WC predicts that Ca2 Cl3 F1 (Pmn2₁, #31) (remark: doubtful: the cell and its end members may not have kept one structure) has an enthalpy of mixing ΔH_mix from the Pnma end members CaF₂ and CaCl₂ of 38.45 meV/atom.